Computed values

[DFT (LDA)] ordered Sn₀.₅Ge₀.₅Se, nanosheet, +2.4% biaxial strain in its plane: hole effective mass m_h* harmonically averaged over directions = 0.264 mₑ, energy relative to the unstrained structure = 8.703 meV per atom, mean normal membrane stress (tension positive) = 2.619 N/m
[DFT (r2SCAN)] GeTiO4 (space group P312), -0.5% biaxial strain in the (0001) plane (remark: doubtful): hole effective mass m_h* harmonically averaged over directions = 2.551 mₑ